First-principles data

Q: What does PBE0 give for Sc₃Ag₃TeSe₅ (P31m) (remark: doubtful: it includes the strain energy of another functional's geometry)?
A: The mixing enthalpy with respect to P-3m1 ScAgTe₂ and P-3m1 ScAgSe₂ is 4.566 meV/atom.

Task: estimate the SCAN+rVV10 result for Sc3Ag3Te2Se4 (C2/m).
Answer: mixing enthalpy with respect to P-3m1 ScAgTe₂ and P-3m1 ScAgSe₂ 6.790 meV/atom